HSE06 on r²SCAN geometries run on amorphous In-Zn oxide (In:Zn = 1:2), O atom (bonded to 4 In at 2.12 to 2.34 Å), defect-free, quenched sample 4 (remark: such values missed their lab check; a learned potential made the glass) finished: ¹⁷O quadrupolar coupling constant C_Q = 2.67 MHz
HSE06 on r²SCAN geometries run on amorphous In-Ga-Zn oxide (In:Ga:Zn = 4:2:3), O atom (bonded to 3 In and 1 Zn; 2.62 Å from the defect) at an O vacancy holding one H (charge -1; as H on metal; the missing O was bonded to 2 In and 1 Ga; nearest metals In at 1.8 Å, In at 1.8 Å, Ga at 2.1 Å, In at 3.1 Å and Ga at 3.2 Å) (remark: such values missed their lab check; a learned potential made the glass; it may ionize in a larger cell; metals trap two of the electrons, and in HSE06 such forms are almost never as stable as charge +1) finished: ¹⁷O quadrupolar coupling constant C_Q = -1.78 MHz